Computed values

## C15 NbCo2 (Fd-3m), interstitial H
DFT (r2SCAN) results
H binding energy (one added atom): -0.15 eV
partial atomic volume of a single added H atom: 3.2 Å3
ΔM_tot of the cell on adding one H atom: 0.52 μB
drop in the cell's total magnetization with one H atom added: -0.52 μB